First-principles data

* LiSi₁₁B₆ [Cmce, orthorhombic], temperature: 700, phases: crystal: r²SCAN mean atomic volume of the crystalline phase from first-principles MD at 700 K 15.44 Å³ per atom